DFT results

Within DFT-r2SCAN, Sr3In5 (Cmcm, orthorhombic) is found to have a plasma energy ħω_p along a of 3.4 eV, a b-axis plasma energy of 1.8 eV and a Drude plasma energy ħω_p in the c direction of 2.2 eV. NiAsO3 (P1, triclinic) was studied in r2SCAN+U and HSE06, where its vibrational frequency with the highest IR intensity equals 693 cm^-1, its intensity of the strongest infrared line equals 585 km/mol, its total infrared absorption intensity equals 3044 km/mol and its highest infrared-active longitudinal optical mode frequency equals 918 cm^-1. Holes in Ag4Hg3Sn2Se9 (P1) was studied in HSE06 with spin–orbit coupling, where its peak relaxation-time-normalized power factor at 300 K with S at least 100 μV K⁻¹ in absolute value equals 5.2 ×10¹⁰ W/(m K² s). MgMnSe2 (P-4m2, tetragonal) was studied in r2SCAN+rVV10, where its percent change in lattice parameter a per 1% change in volume equals 0.34 and its percentage lattice strain Δc/c at 1% volume dilatation equals 0.32. Within DFT-r2SCAN, NaPt2Se3 (P63mc, hexagonal) (remark: signs depend on the cell's orientation) is found to have a piezoelectric coefficient d15 of -6.8 pC/N, a piezoelectric coefficient d31 of 0.0 pC/N and a piezoelectric coefficient d33 of 0.8 pC/N. Within HSE06 with spin–orbit coupling, holes in ZnAlBS4 (I-4) is found to have an absolute Seebeck coefficient S(T = 600 K) at doping level N = 1e+18 cm⁻³ of 780 μV/K, an absolute Seebeck coefficient S(T = 600 K) at doping level N = 1e+19 cm⁻³ of 582 μV/K, an absolute Seebeck coefficient S(T = 600 K) at doping level N = 1e+20 cm⁻³ of 385 μV/K and an absolute Seebeck coefficient S(T = 600 K) at doping level N = 1e+21 cm⁻³ of 198 μV/K. Within DFT-r2SCAN, Sc2S3 (Pnma) is found to have a specific heat at constant volume at 298 K of 0.603 J g⁻¹ K⁻¹. Within HSE06 with spin–orbit coupling, BaInAsO (Pmc21, orthorhombic) is found to have an intrinsic Seebeck coefficient at 600 K of -329 μV/K and an intrinsic Seebeck coefficient at 900 K of -227 μV/K.